Calculated properties

When C substituting for O, with H added, near the a-Al2O3/a-InGa3Zn2O8 interface (5.9 angstroms inside the InGa3Zn2O8 (amorphous) from interface 1) is calculated with DFT-r2SCAN (remark: one site in one model; includes a wider rearrangement of the stack; an unsure charge correction; the passivant doesn't stay bonded at the defect; its depth differs with its charge; not checked against measurements), the binding energy (positive if bound) relative to interstitial H 5.5 Å into the amorphous InGa3Zn2O8 (Fermi level at the VBM of amorphous InGa3Zn2O8) is -0.38 eV, the binding energy (positive if bound) relative to interstitial H 5.5 Å into the amorphous InGa3Zn2O8 (Fermi level at mid-gap of amorphous InGa3Zn2O8) is -0.38 eV and the binding energy (positive if bound) relative to interstitial H 5.5 Å into the amorphous InGa3Zn2O8 (Fermi level at the CBM of amorphous InGa3Zn2O8) is -0.38 eV.